We ran GFN1-xTB (tight binding) on HfZrTi6O16 (space group Pmmm) (remark: doubtful: the cell and its end members may not have kept one structure) and found that its ΔE_mix vs. Immm HfTi3O8 and Immm ZrTi3O8 is -4.460 meV per atom.